AtCoO6Sr (P312, No. 149), point defect At(i)^×, 27-atom host supercell
functional: HSE06 hybrid DFT
remark: doubtful
calculated largest eigenvalue gap in the neighborhood of the Fermi level: 1.013 eV

Sc2HfP2 (P4/mbm), Se substituting for P, 1 in 16
functional: DFT (PBEsol)
average DOS within approximately ±0.4 eV of the Fermi level: 0.685 states/eV per atom

Cd3PbSSe2Te (Fmm2, No. 42)
functional: DFT (PBEsol)
volume per atom: 31.0 A^3/atom

As4K7Nb (Pmn2_1, No. 31), point defect V(K)^× (3-fold site), 24-atom host supercell
functional: DFT (PBEsol)
net spin magnetisation per cell: 1 Bohr magnetons
largest atomic spin magnetic moment: 0.119 Bohr magnetons

S8TiZr3, point defect P(S) (next to 1 Ti and 2 Zr) in a sheet, 1 of 24 replaced
functional: HSE06 hybrid DFT
calculated largest eigenvalue gap in the neighborhood of the Fermi level: 1.289 eV
calculated ε(lowest unoccupied) − ε(highest occupied): 0.000 eV

(100)-oriented AsCuOPd surface (P4/nmm, No. 129), 3.9 Å thick layer
functional: r2SCAN meta-GGA
E_surf: 0.61 J/m^2

CGaHfTa (P-3m1, No. 164)
functional: optPBE-vdW
average DOS within approximately ±0.4 eV of the Fermi level: 0.322 states/eV per atom

O6RuSr2Ti (Fm-3m, No. 225), point defect Bi(Ru), 1 of 4 replaced
functional: r2SCAN meta-GGA
ΔE_sub: 1.96 eV

CaCo4In6 (I-42m, No. 121)
functional: SevenNet-0 (machine-learned potential)
formation energy: -0.10 eV atom⁻¹

Ga4NP2Sb (P3m1, No. 156), point defect Sb(N)^×, vs. pure elements, 32 atoms/cell
functional: PET-MAD-S 1.6 (machine-learned potential)
defect formation energy: -0.52 eV

(001)-oriented PPtS surface (P2_13, No. 198), 5.8 Å thick layer
functional: r²SCAN+D3(BJ)
E_surf: 0.48 J/m^2

TaNb2ReS8 (Imm2), P substituting for S (site 3 of 4), 1 in 16
functional: rVV10
average DOS within approximately ±0.4 eV of the Fermi level: 0.417 states/eV per atom

CrFeLaP2 (I-4m2, No. 119), substitutional vanadium impurity at the chromium site, 1 of 5 replaced
functional: HSE03
average DOS within approximately ±0.4 eV of the Fermi level: 0.347 states/eV per atom
spin polarization near the Fermi level: -2.69 %
net spin magnetisation per cell: 18.95 Bohr magnetons
largest atomic spin magnetic moment: 2.161 Bohr magnetons

Mg3O8V2 (R-3m, No. 166)
functional: HSE06 hybrid DFT
strong-absorption onset (α = 10 μm⁻¹): 5.131 eV
reflectance (589 nm): 10.88 %
refractive index at 589 nm: 1.984
absorption index k at 589 nm: 0.000
refractive index at 193 nm: 2.113
absorption index k at 193 nm: 0.813

GaNiPt4 (Cmmm, No. 65)
functional: LDA (VWN)
average DOS within approximately ±0.2 eV of the Fermi level: 1.022 states/eV per atom
spin polarization near the Fermi level: -3.74 %
largest atomic spin magnetic moment: 0.099 Bohr magnetons

BiLa4Sb3 (I4/mmm, No. 139), point defect Te(Sb) (site 2 of 2), 1 of 12 replaced
functional: WC
average DOS within approximately ±0.4 eV of the Fermi level: 0.204 states/eV per atom

As3Cs2Mo3 (P-6m2, No. 187), point defect Si(As) (site 2 of 2), 1 of 12 replaced
functional: r2SCAN meta-GGA
average DOS within approximately ±0.4 eV of the Fermi level: 0.510 states/eV per atom

BaCdOS, (11-20) slab, film thickness ~8 Å, plane indexed on the ordered lattice
functional: HISS+SOC
calculated band gap: 3.73 eV

Co2Ag (P-3m1), (10-11) surface, 8.9 Å film
functional: DFT (PBEsol)
vacuum work function: 4.81 eV

YAu8Al2 (C2/m), La substituting for Y, 1 in 4
functional: r²SCAN+SOC
remark: doubtful: it includes the strain energy of another functional's geometry
ΔE_sub: 0.10 eV

Cu3NbSeTe3 (R3m, No. 160), point defect Bi(Se), 1 of 4 replaced
functional: r²SCAN+rVV10
remark: doubtful: it includes the strain energy of another functional's geometry
ΔE_sub: 2.36 eV

BaNi3 (P6_3/mmc, No. 194), point defect Sr(Ba), 1 of 8 replaced
functional: HSEsol
average DOS within approximately ±0.4 eV of the Fermi level: 0.527 states/eV per atom

BRh2 (Pnma, No. 62)
functional: HSE06 hybrid DFT
calculated band gap: 0.00 eV

TaMo15 (Pm-3m), Pb substituting for Mo (site 2 of 4), 1 in 30
functional: SevenNet-0 (machine-learned potential)
ΔE_sub: 2.32 eV

Al4CoCuNi2 (R-3m, No. 166), point defect Al(Ni)^×, 32-atom host supercell
functional: r2SCAN meta-GGA
average DOS within approximately ±0.4 eV of the Fermi level: 0.369 states/eV per atom

PbGeSe2 (Cm)
functional: rev-vdW-DF2
Hill shear modulus: 15.27 GPa
Young's modulus E in the Hill approximation: 38.52 GPa
ΔE_mix vs. R-3m GeSe and R-3m PbSe: 35.63 meV per atom
ν_VRH: 0.261

AuCu2NiZn4 (R-3m, No. 166), point defect V(Zn)^× (next to 3 Au, 4 Cu, 1 Ni and 6 Zn), 32-atom host supercell
functional: r2SCAN meta-GGA
maximum atomic displacement in the host lattice: 0.172 angstrom

(11-20)-oriented Co2Ir surface (P-6m2, No. 187), 6.5 Å thick layer
functional: HSE06 hybrid DFT
remark: not the ground state; doubtful: the run may have ended in a false, metastable or unconverged electronic or spin state
spin polarization near the Fermi level: 9.33 %
largest atomic spin magnetic moment: 2.322 Bohr magnetons

HfMgPt2Sb2 (Fdd2, No. 43), point defect V(Hf)^×, 24-atom host supercell
functional: r2SCAN meta-GGA
avg. 1NN radial relaxation around the defect (+ outward, − inward): 0.143 angstrom
maximum atomic displacement in the host lattice: 0.158 angstrom

(110)-oriented Au4BiPd5 surface (P4/mmm, No. 123), 9.5 Å thick layer
functional: HSE06 hybrid DFT
average DOS within approximately ±0.2 eV of the Fermi level: 0.266 states/eV per atom

(010)-oriented S3Zr2 surface (C2/m, No. 12), 16.1 Å thick layer
functional: BEEF-vdW
average DOS within approximately ±0.2 eV of the Fermi level: 0.438 states/eV per atom

InN6Sc2Y3 (P4mm, No. 99), point defect Y(In)^×, 48-atom host supercell
functional: HSE06 hybrid DFT
calculated largest eigenvalue gap in the neighborhood of the Fermi level: 1.233 eV
calculated ε(lowest unoccupied) − ε(highest occupied): 1.233 eV